formula  symmetry  functional  result
MoNb₂Ti  P4/mmm  r2SCAN  average Bader volume of Ti 12.7 Å³; average Bader volume of Nb 18.6 Å³; average Bader volume of Mo 18.6 Å³
PaCoTlSe₃  Cmcm  r2SCAN+rVV10  average Bader volume of Tl 29.0 Å³; average Bader volume of Co 14.2 Å³; average Bader volume of Pa 20.1 Å³; average Bader volume of Se 29.3 Å³
Ga₃Pd₂RuMg₃  P6̄2m  r2SCAN  average Bader volume of Mg 5.8 Å³; average Bader volume of Ru 22.1 Å³; average Bader volume of Pd 25.8 Å³; average Bader volume of Ga 17.8 Å³
cubic cadmium(II) sulfide  F4̄3m  r2SCAN  average Bader volume of Cd 20.8 Å³; average Bader volume of S 30.0 Å³
Y4SbPTe2  P2/m  r2SCAN+rVV10  average Bader volume of Y 16.5 Å³; average Bader volume of Sb 39.9 Å³; average Bader volume of P 33.0 Å³; average Bader volume of Te 40.8 Å³
Sn₅Ni₁₀P₃  P1̄  r2SCAN  average Bader volume of Ni 11.9 Å³; average Bader volume of Sn 19.2 Å³; average Bader volume of P 14.1 Å³
Zr5Ge3  P63/mcm  r2SCAN  average Bader volume of Zr 17.0 Å³; average Bader volume of Ge 24.7 Å³
Co₂(OH)₃Br (cobalt hydroxybromide)  C2/m  r2SCAN+U  average Bader volume of Co 10.3 Å³; average Bader volume of O 14.4 Å³; average Bader volume of H 2.5 Å³; average Bader volume of Br 31.4 Å³
RuMgP  Pnma  r2SCAN  average Bader volume of Mg 5.5 Å³; average Bader volume of Ru 19.4 Å³; average Bader volume of P 18.9 Å³
Ir₃Ru₂Ni  C2/m  r2SCAN  average Bader volume of Ni 10.1 Å³; average Bader volume of Ru 13.2 Å³; average Bader volume of Ir 14.7 Å³
TlGeON  Pca2₁  r2SCAN+rVV10  average Bader volume of Tl 27.4 Å³; average Bader volume of Ge 8.4 Å³; average Bader volume of O 15.2 Å³; average Bader volume of N 14.1 Å³
Li₂O₂ (lithium peroxide)  Immm  r2SCAN  average Bader volume of Li 2.9 Å³; average Bader volume of O 14.0 Å³
Pt₅MgGe  P4/mmm  r2SCAN  average Bader volume of Mg 5.0 Å³; average Bader volume of Pt 19.0 Å³; average Bader volume of Ge 11.1 Å³
Zn₃Au₂PtHf₃  P6̄2m  r2SCAN  average Bader volume of Hf 14.1 Å³; average Bader volume of Pt 23.0 Å³; average Bader volume of Au 25.3 Å³; average Bader volume of Zn 14.2 Å³
AmIF  P4/nmm  r2SCAN+rVV10  average Bader volume of Am 22.0 Å³; average Bader volume of I 41.6 Å³; average Bader volume of F 12.7 Å³
AlGaTi₆  P6̄m2  r2SCAN  average Bader volume of Ti 14.4 Å³; average Bader volume of Ga 22.6 Å³; average Bader volume of Al 22.0 Å³
BiPdSr  P6̄m2  r2SCAN+rVV10  average Bader volume of Sr 19.6 Å³; average Bader volume of Pd 27.9 Å³; average Bader volume of Bi 34.7 Å³
(H3O)Ga(H5O2)F5·2H2O  Pc  r2SCAN+rVV10  average Bader volume of Ga 6.4 Å³; average Bader volume of O 18.2 Å³; average Bader volume of H 1.5 Å³; average Bader volume of F 14.9 Å³
Pr3ReO8  P21/c  r2SCAN  average Bader volume of Pr 16.7 Å³; average Bader volume of Re 8.6 Å³; average Bader volume of O 13.2 Å³
LaBi7Ti6O24  P1  r2SCAN  average Bader volume of La 16.9 Å³; average Bader volume of Bi 18.0 Å³; average Bader volume of Ti 7.0 Å³; average Bader volume of O 12.7 Å³
LiSc2Cl6  R3  r2SCAN  average Bader volume of Li 3.7 Å³; average Bader volume of Sc 10.6 Å³; average Bader volume of Cl 30.4 Å³
Ruddlesden–Popper Fe₂La₂SrO₇  I4/mmm  r2SCAN+U  average Bader volume of Sr 16.3 Å³; average Bader volume of La 18.0 Å³; average Bader volume of Fe 7.2 Å³; average Bader volume of O 12.9 Å³
Cu₂Ni₇Sc₃  R3̄m  r2SCAN  average Bader volume of Sc 10.8 Å³; average Bader volume of Ni 14.1 Å³; average Bader volume of Cu 13.2 Å³
ScY₂B₆  Pbam  r2SCAN  average Bader volume of Y 13.6 Å³; average Bader volume of Sc 9.6 Å³; average Bader volume of B 11.3 Å³
AgRbH₂Br₄  I222  r2SCAN+rVV10  average Bader volume of Rb 27.5 Å³; average Bader volume of Ag 24.1 Å³; average Bader volume of H 3.7 Å³; average Bader volume of Br 36.5 Å³
Li8PdO6  R-3  r2SCAN  average Bader volume of Li 2.8 Å³; average Bader volume of Pd 11.2 Å³; average Bader volume of O 15.1 Å³
NiTaSi  P2₁/m  r2SCAN  average Bader volume of Ta 13.8 Å³; average Bader volume of Ni 12.2 Å³; average Bader volume of Si 13.9 Å³
Ga₆AuSr  P4/mmm  r2SCAN  average Bader volume of Sr 19.4 Å³; average Bader volume of Au 23.9 Å³; average Bader volume of Ga 19.6 Å³
Ti₃Nd₃O₈Se₂  P2₁/m  r2SCAN+U  average Bader volume of Nd 17.2 Å³; average Bader volume of Ti 7.6 Å³; average Bader volume of O 13.5 Å³; average Bader volume of Se 32.0 Å³
C₁₇H₁₂ClNO  P1̄  r2SCAN+rVV10  average Bader volume of C 10.4 Å³; average Bader volume of H 6.2 Å³; average Bader volume of O 16.2 Å³; average Bader volume of N 14.2 Å³; average Bader volume of Cl 30.4 Å³
sodium rhodizonate (NaC₃O₃)  -  r2SCAN  average Bader volume of Na 8.7 Å³; average Bader volume of C 7.1 Å³; average Bader volume of O 16.6 Å³
NpNaRbCl₅  C2/c  r2SCAN+U  average Bader volume of Rb 30.6 Å³; average Bader volume of Na 10.3 Å³; average Bader volume of Np 21.3 Å³; average Bader volume of Cl 38.5 Å³